Simulation summary

alpha-O2Te (P41212), platinum substituting for tellurium / hybrid DFT (HSE06) (remark: this charge state isn't settled) / shortest Pt–O separation, defect charge 0: 1.83 Å / platinum displacement from the lattice site in the 0 charge state: 0.51 Å / shortest Pt–O separation, defect charge -1: 1.95 Å / platinum displacement from the lattice site in the -1 charge state: 0.44 Å / shortest Pt–O separation, defect charge -2: 2.02 Å / platinum displacement from the lattice site in the -2 charge state: 0.61 Å
iridium oxide (IrO2) (P42/mnm), cobalt substituting for iridium / optB86b-vdW on r2SCAN geometries / μ(Co): 0 μB
a Ga dangling bond (backed by three N) near the interface of Al2SiO5 on GaN(0001), 0.9 Å into the GaN from interface 1, the Ga face, (0001), of GaN against Al2SiO5, total charge 0, reaction: Ga-H → bare Ga + H on a nearby anion / hybrid DFT (HSE06) (remark: one path at one site in one model; the products have a lower arrangement; not checked against measurements) / reverse reaction barrier: 0.16 eV / reaction energy, ΔE: 1.93 eV
short-circuited Mo(110)/HfO2(001)/Mo(110) capacitor with a polar Pca2_1 film, 8 cation planes thick, bcc Mo strained to fit the film, abrupt single-domain model, polarization counted from cubic fluorite, with 1/2 O removed and 1/2 N added for each outermost cation at its top interface, polarized away from the top interface / r2SCAN+rVV10 (remark: the same calculation in HSE06 missed its lab check) / electron barrier Φe at the interface with negative bound polarization charge: 2.09 eV / electron barrier Φe at the interface with positive bound polarization charge: 2.36 eV / hole Schottky barrier height with polarization pointing away from the interface: 2.88 eV / Φp (P pointing toward the interface): 2.61 eV